First-principles data

r²SCAN predicts that rhombohedral magnesium zinc oxide (Mg₄Zn₃O₇) [R3̄m, #166] (biaxially strained by +2.4% in the (0001) plane) has a strain normal to the (0001) plane of -1.285 %.